Ga2AlAs3 (gallium aluminum arsenide) (space group Cmc21), -1.5% [100] uniaxial strain by HSE06 → calculated smallest direct gap 1.775 eV, energy difference ΔE with respect to the unstrained lattice 2.123 meV atom⁻¹, stress along the uniaxial loading direction (positive for tension) -1.914 GPa
C18H12Cl4 (space group P-1) by rVV10 (remark: doubtful: the cell isn't fully relaxed) → average electron effective mass 0.59 mₑ
Sn5SSe3Te (space group I4mm) by HSE06 → unit cell dimension a 4.277 angstrom, c 30.68 angstrom, mass density 5.859 g cm⁻³, mean nearest-neighbor separation 2.825 angstrom, shortest bond length from Te to its first coordination sphere 3.043 angstrom, longest Te–X distance (X = first-shell neighbor) 3.332 angstrom
Hf5C4O (space group Immm) by GAM → DOS near E_F (about ±0.2 eV) 0.175 states/eV per atom
Li2SiS3 (space group Cmc21) by HSE06 → formation enthalpy -1.15 eV atom⁻¹
MgCo2F6 (space group P-31m) by HSE06 → largest local magnetic moment (spin contribution) 2.768 Bohr magnetons
Ba5AuZn4 (space group P4/mmm) by WC → formation enthalpy -0.15 eV atom⁻¹
Sn6Te5Se (space group C2/m) by SevenNet-0 (machine-learned potential) → volume 32.0 Å³ per atom
intermetallic Mg6CdAl (space group P4/mmm) by HSE06 → formation enthalpy -0.02 eV atom⁻¹
Nb2GaC MAX phase, +2.4% [11-20] uniaxial strain by PBEsol → DOS near E_F (about ±0.2 eV) 0.441 states/eV per atom, energy difference ΔE with respect to the unstrained lattice 6.545 meV atom⁻¹, stress along the uniaxial loading direction (positive for tension) 5.984 GPa
intermetallic Ni8Zn (space group I4/mmm), -2% [110] uniaxial strain by HSE06 → DOS near E_F (about ±0.2 eV) 0.236 states/eV per atom, spin polarisation in the vicinity of the Fermi level -9.90 %, largest local magnetic moment (spin contribution) 0.803 Bohr magnetons
Ba2DySbO6 (space group Fm-3m) by GAM → largest local magnetic moment (spin contribution) 4.690 Bohr magnetons